Within ωB97M-V//ωB97X-D3(BJ), gaseous IrCl3 (name: iridium trichloride) is found to have a ΔE_elec(singlet − triplet) of 0.22 eV.